| Compound | Space group | Method | Energy of formation [eV/atom] |
|---|---|---|---|
| Co2AlSn2 | P-3m1, trigonal | MS0 | -0.21 |